DFT results

RPBE run on an N dangling bond (backed by two Si) near the interface of Si3N4 on the polar faces of GaN, 2.7 Å into the amorphous Si3N4 from interface 1, the Ga face, (0001), of GaN against Si3N4, total charge 0, reaction: N-H + H′2 → N-H′ + HH′ (remark: one path at one site in one model; the bonds that change differ from those named; more than one step, with one saddle converged; not checked against measurements) finished: transition-state energy relative to the isolated neutral passivated site and gas-phase H2 = 2.45 eV